crystal	symmetry	system	theory	cell volume per atom [Å³ per atom]
AgHg2GaSe3S	Cm, #8	-	r2SCAN	26
PdAg	Pmmn, #59	-	r2SCAN	16
Sc4As2Se3	C2/m, #12	uniaxial [010] strain of +3%	SG4	22
In3NAsSb	Cm, #8	67% unlike-species pairs, Cm ordering	r2SCAN	25